Simulation summary

adsorbate-free Ti (0001) facet, C atom (in C5H7O; bonded to 2 C, and to 3 Ti of the surface) of reacted acetylacetone (enol) (split into C5H7O (on Ti), O (on Ti) and H (on Ti)), coverage = 0.84/nm2 by RPBE ΔSCF on r²SCAN+rVV10 geometries (remark: its lab check passed, but had no case like this; other products may be lower) → binding energy of the C 1s photoemission line (zero at the Fermi level, calibrated using one measured line) 283.62 eV